Computed values

| compound | symmetry | case | method | remark | result |
|---|---|---|---|---|---|
| clean Si(001)-(2×1) with one subsurface C atom just below the reaction site | - | reaction PH3(g) → PH2* + H* (dissociative adsorption) at the two atoms of one dimer (bare Si and bare Si), cell cross-section 2.36 nm² parallel to the surface | r²SCAN+rVV10 | - | d(P-Si) of the new bond, product 2.27 Å; d(H-Si) of the new bond, product 1.49 Å |
| amine-functionalized monoclinic HfO2(001) bearing 3.8 bridging NH2 and 3.8 bridging OH groups per square nanometer | - | reaction N-H* + SiMe3(NMe2) → N-SiMe3* + HNMe2 (SiMe3(NMe2) = (dimethylamino)trimethylsilane), 10 Pa gas pressure, 1.06 nm² cell | transition-state theory on HSE06-D3(BJ)//r²SCAN+rVV10 | r2SCAN+rVV10 missed its lab check on sticking probabilities; a lower path may exist; the slab has a lower form | log10 of the net rate per site in s⁻¹ at 150 °C, ignoring competing reactions -12.1; log10 of the net rate per site in s⁻¹ at 250 °C, ignoring competing reactions -10.3; log10 of the net rate per site in s⁻¹ at 350 °C, ignoring competing reactions -9.0; log10 of the net rate per site in s⁻¹ at 450 °C, ignoring competing reactions -8.1 |
| surface reaction AlCl3* + NiCl2* ⟶ AlCl4* + NiCl* on the Al/Ni-terminated NiAl(110) slab | - | - | RPBE//rev-vdW-DF2 | this method puts whole depositions too far uphill | ΔrE for separately adsorbed species 0.40 eV |
| metathesis reaction GeCl4 + Al(C2H5)3 → GeCl3CH2CH3 + Al(C2H5)2Cl in the gas phase | - | - | transition-state theory with Eckart tunneling on PBE0-D3(BJ)//ωB97X-D3(BJ) | not checked against measurements | log₁₀ of the rate coefficient in cm³ molecule⁻¹ s⁻¹ at 100 °C in the high-pressure limit -21.5; log₁₀ of the rate coefficient in cm³ molecule⁻¹ s⁻¹ at 200 °C in the high-pressure limit -20.3; log₁₀ of the rate coefficient in cm³ molecule⁻¹ s⁻¹ at 300 °C in the high-pressure limit -19.4; log₁₀ of the rate coefficient in cm³ molecule⁻¹ s⁻¹ at 400 °C in the high-pressure limit -18.8 |
| a-In-W-O (In:W = 5:1) containing an H_i defect | - | charge +1, H bonded to an O whose neighbours are In at 2.13 Å, In at 2.23 Å, W at 2.33 Å, next O at 2.03 Å from the H | DFT-r2SCAN | a learned potential made the glass; this method's wavenumbers just missed their lab check | O-H stretching mode frequency (harmonic) 3588 cm⁻¹; r(O–H) 0.975 Å; H Bader charge 0.62 e |
| gas-phase dissociation B(O)Me → BO + CH3 | - | - | CCSD(T)//ωB97X-D3(BJ) | not checked against measurements | energy required to break the bond at T = 0 K 4.82 eV |
| Cl/Si(100)-(2×1) (1 Cl per dimer atom, then Cl → F at 3.4 nm⁻²) | - | recoil ejection of SiF from the surface, SiF with 3 Si-Si bonds to the surface given 8.091 eV of translational energy straight out along the normal, its Si starting 1.93 Å under the highest atom, single run in a 1.18 nm² cell at 0 K | r²SCAN molecular dynamics | - | atomic-sphere magnetic moment of the SiF group at t = 112.05 fs 0.19 μB; atomic-sphere magnetic moment of the SiF group at t = 141.48 fs 0.22 μB |
| CHCHC(CHC)CHC on Co(0001) | - | - | optB88-vdW//rev-vdW-DF2 | the same calculation in rev-vdW-DF2 missed its lab check | formation energy w.r.t. CH4(g) + H2(g) 7.95 eV |
| two-atom system of uncharged Rb and Lu in free space | - | lowest electronic state found, unrestricted calculation | scalar-relativistic r²SCAN | - | spin-squared expectation value ⟨S²⟩ at 1.4 Å 1.01; spin-squared expectation value ⟨S²⟩ at 1.5 Å 1.01; spin-squared expectation value ⟨S²⟩ at 1.6 Å 2.01; spin-squared expectation value ⟨S²⟩ at 1.8 Å 2.01; spin-squared expectation value ⟨S²⟩ at 2 Å 2.03; spin-squared expectation value ⟨S²⟩ at 2.2 Å 2.03 |
| ZrAl | Cmcm | 0.2 at.% excess Zr | RPBE + dilute-defect thermodynamics | the same calculation in r2SCAN missed its lab check on diffusion in compounds | Ea,eff(V_Zr, ∥b, 300 °C), formation + migration 5.35 eV; sum of effective formation and migration energies for Al interstitial diffusion along b at 300 °C 4.63 eV; sum of effective formation and migration energies for Zr interstitial diffusion along b at 300 °C 3.97 eV |
| Ir(111), with a quarter layer of O in fcc hollows (2×2) | - | reaction RuCp2 → C10H9Ru* + H* (dissociative adsorption), cell cross-section 1.02 nm² parallel to the surface | rev-vdW-DF2//r²SCAN+rVV10 | not checked against measurements | reaction energy from separated reactants to product -1.03 eV; product energy referenced to the separated reactants, at the energetically preferred site found -1.13 eV |
| GaN | - | interstitial platinum (Pt_i), total magnetic moment 1 μB for q = +1 and 0 μB for q = 0 | HISS | such values missed their lab check | FWHM at 0 K of the luminescence from electron capture by a centre of charge +1 0.42 eV; emission bandwidth at 0 K for hole capture by a center of charge 0 0.34 eV |
| Mo | Im-3m | Al_Mo at the unstable stacking fault along the 1/2[1-11] slip path on (110) | RPBE on r²SCAN geometries | not checked against measurements | segregation energy at the site closest to the fault plane (negative = bound) -0.345 eV |
| gas-phase dissociative ionization e⁻ + Ga(NEt2)3 → Ga(NEt2)2⁺ + NEt2 + 2 e⁻ | - | - | B2GP-PLYP-D3(BJ)//ωB97X-D3(BJ) | not checked against measurements | thermodynamic threshold (T = 0 K) 8.79 eV |
| loss of Br⁺ from gas-phase MoClBr2⁺ leaving neutral MoClBr | - | - | ωB97M-V//ωB97X-D3(BJ) | not checked against measurements | D(0 K) 6.00 eV |
| gaseous GeH2(SMe2) | - | name: (dimethyl sulfide)dihydridogermanium | ωB97M-V//ωB97X-D3(BJ) | - | Ge 4p weight in the excess-electron MO of the fragmented anion 99 %; RMS orbital radius r_rms of the additional electron in the fragmented negative ion 2.0 Å |
| PtSi | Pnma | free-standing 1.12 nm thick (100) film, 16 atomic layers, both faces Si-terminated and cut 0.96 Å above the next Pt layer, 300 K, current along [001] | PBEsol on rescaled r²SCAN geometries | not checked against measurements | ballistic conductance per unit width at E − EF = -0.2 eV 4.05 G₀/nm; ballistic conductance per unit width at E − EF = -0.1 eV 3.53 G₀/nm; ballistic conductance per unit width at E − EF = +0.1 eV 4.53 G₀/nm; ballistic conductance per unit width at E − EF = +0.2 eV 6.44 G₀/nm |
| P42/nmc tetragonal Hf0.5Zr0.5O2 containing 6.25% calcium and 6.25% tungsten on the metal sites | - | σ = 0, single SQS configuration, Hf14Zr14Ca2W2O64 | DFT-r2SCAN | not checked against measurements; the tetragonal cell is distorted, and is tetragonal only on average | calculated VBM–CBM gap (counting any defect levels) 3.3 eV |
| amorphous InGaZnO4 with 6.9 OH groups per square nanometer | - | reaction O-H* + Si2Cl6 → O-Si(SiCl3)Cl2* + HCl (first ligand exchange; SiCl3 = trichlorosilyl), cell cross-section 1.16 nm² parallel to the surface | transition-state theory on rev-vdW-DF2//r²SCAN+rVV10 | r2SCAN+rVV10 missed its lab check on barriers; a barrierless path may exist; a more strongly bound state lies off this path; one patch of a glass that a learned potential made; the products lie above the transition state | base-10 logarithm of the rate constant (s⁻¹) at 100 °C, with the adsorbed state as the initial state 9.3; base-10 logarithm of the rate constant (s⁻¹) at 200 °C, with the adsorbed state as the initial state 10.0; base-10 logarithm of the rate constant (s⁻¹) at 300 °C, with the adsorbed state as the initial state 10.5; base-10 logarithm of the rate constant (s⁻¹) at 400 °C, with the adsorbed state as the initial state 10.8 |
| scission of surface-bound Al(CH2CHCH2)Cl into surface-bound AlCl and CH2CHCH2 on the Al/Co termination of CoAl(110) | - | - | harmonic transition-state theory on optB88-vdW//rev-vdW-DF2 | the same calculation in rev-vdW-DF2 missed its lab check on barriers | log₁₀ of the forward rate constant kf (s⁻¹) at 200 °C 11.3; log₁₀ of the forward rate constant kf (s⁻¹) at 300 °C 11.6; log₁₀ of the forward rate constant kf (s⁻¹) at 400 °C 11.7; 300 °C reverse rate constant per site at unit coverages, log10(k/s⁻¹) 8.7 |
| AsGaIn≡As• defect near the interface of Al2O3 on As-ended In0.5Ga0.5As(001) | - | 1.4 Å into the In0.5Ga0.5As from interface 2, the lower As-terminated (001) face of In0.5Ga0.5As against Al2O3, total charge 0, reaction: among the atoms of As• + HF, a step that breaks As-H and forms As-H | RPBE + transition-state theory with a kT/h prefactor | one path at one site in one model; a more direct path may be much lower; more than one step, with one saddle converged; the products have a lower arrangement; not checked against measurements | zero-point-corrected log10 of the reverse reaction rate in s⁻¹ at 125 °C -9.1; zero-point-corrected log10 of the reverse reaction rate in s⁻¹ at 400 °C 0.1 |
| lone Cu adatom at a square-microfaceted A step on Rh(111) | - | - | transition-state theory on RPBE with PBEsol's prefactor | the same calculation in r2SCAN+rVV10 missed its lab check on barriers; the prefactor is assumed, and may be tenfold off | per-path rate constant for interlayer exchange down the step at 25 °C 0.11 s⁻¹; per-path rate constant for interlayer exchange down the step at 100 °C 49 s⁻¹; per-path rate constant for interlayer exchange down the step at 250 °C 54000 s⁻¹; per-path rate constant for interlayer exchange down the step at 400 °C 2.6e+06 s⁻¹ |
| the gas-phase reaction CuCp(OH2) → CuCp + H2O | - | - | CCSD(T)//PBE0-D3(BJ) | - | BDE at 298 K 89.1 kJ/mol |
| reaction AlH(Me-amd)* → AlH* + Me-amd* on Al-terminated θ-CuAl2(001) | - | Me-amd: N,N'-dimethylacetamidinate | RPBE//rev-vdW-DF2 | - | forward barrier Ea,fwd, referenced to the adsorbed reactant 0.26 eV |
| TaC | Fm-3m | substitutional silicon impurity at the tantalum site (Si_Ta), Δμi ≤ 0 and vacancy E_f ≥ 0 as the only bounds on the rich limits, no limits from other compounds | DFT-r2SCAN | not checked against measurements | E_sol(Si), Ta-rich, μ_Si = E_bulk(Si) 2.73 eV; E_sol(Si), C-rich, μ_Si = E_bulk(Si) 2.10 eV |
| amorphous multicomponent oxide with In, Ga and Zn cations in a mole ratio of 1:1:2 | - | O atom (bonded to 2 Ga and 1 Zn; 3.12 Å from the defect) (the lower in coupling of 2 such) at an O vacancy (charge +2; the missing O was bonded to 1 In and 2 Ga; nearest metals In at 2.2 Å, Ga at 3.0 Å, Ga at 3.0 Å, Zn at 3.1 Å and Ga at 3.4 Å) | DFT-r2SCAN | such values missed their lab check; a learned potential made the glass | ¹⁷O C_Q -3.86 MHz; electric field gradient asymmetry parameter 0.52 |
| heavily antimony-doped 3C-SiC (F-43m) with 1.56% carbon-site substitution (7.6×10²⁰ cm⁻³) | - | neutral dopants in a periodic supercell, undoped r2SCAN lattice parameters, without SOC | LAK on r²SCAN geometries | not checked against measurements | EF − E_CBM of the pure host at equal electron concentration with a homogeneous compensating background charge 0.411 eV |
| amorphous ZrSiO4 | - | over 5 cells of 108 atoms | PBE0-D3(BJ) on r²SCAN+rVV10 geometries | a learned potential made the glass | calculated median zone-center bandgap with tail states included 6.26 eV |
| GaAs | - | interstitial zinc (Zn_i), q = +2, defect density 1×10²⁰ cm⁻³, RTA at 300 K, without phonon-carrier scattering | HSE06 (partly with r²SCAN force constants) + T-matrix and Boltzmann transport | the same calculation in r2SCAN missed its lab check on dopants that give free carriers; the defect's scattering is probably a little low | frequency below which phonons carry 50% of the heat 1.3 THz; Λph at 50% cumulative κph 280 nm |
| gaseous Ni(CH3O)(acac) | - | acac: acetylacetonate | r²SCAN-D4//ωB97X-D3(BJ) | the singlet is spin-contaminated, so the true gap may be twice this | ΔE(triplet → singlet) 26.2 kJ/mol |
| CH3N(CH2)CCHN(CH2)CH2(ads) → CH3N(CH)CCHN(CH2)CH2(ads) + H(ads) on Ni-terminated δ-Ni2Si(100) (axes b < a < c) | - | - | harmonic transition-state theory on r²SCAN+rVV10//rev-vdW-DF2 | the same calculation in rev-vdW-DF2 missed its lab check on barriers | log₁₀ of the forward rate constant kf (s⁻¹) at 200 °C 8.4; log₁₀ of the forward rate constant kf (s⁻¹) at 300 °C 9.2; log₁₀ of the forward rate constant kf (s⁻¹) at 400 °C 9.7; 300 °C reverse rate constant per site at unit coverages, log10(k/s⁻¹) 9.8 |
| bare Cu(111) surface | - | HfCl4 adsorbed on a full inhibitor layer of methanethiol (bound by MeSH → CH3S* + ½ H2; 6.1 per nm²), cell footprint 1.48 nm² | optB88-vdW//r²SCAN+rVV10 | not checked against measurements; the inhibitors move aside, over an unknown barrier | ΔE_ads for the molecularly adsorbed state (negative = stable) -0.89 eV |